Calculations on the coincidence interface of Si-terminated CoSi2(111) with N-terminated WC-type TaN(0001) (coincidence-site match of 7:12 surface cells, θ = 10.9°, TaN strain -2.2%, -2.2%) with r2SCAN+rVV10 (remark: not checked against measurements; an idealized interface; a lower structure may exist; the clean interface may be only metastable) yield a work of separation for cleavage within the CoSi2, with its interfacial layer left attached of 3.58 J m⁻².